Calculations on NiAuZn₂Ge₂ (R3m) with DFT-PBE yield a calculated electronic band gap of 0.00 eV. With HSE06+D3(BJ), we obtain for Rb₂PdI₆ (Fm3̄m) (-1.5% uniaxial strain along [111]) a calculated electronic band gap of 0.32 eV.